Calculated properties

We ran MACE-MPA-0 (machine-learned potential) on Ni₂Si(110) surface in #225 (film thickness 5.6 Å) and found that its E_surf is 1.61 J m⁻².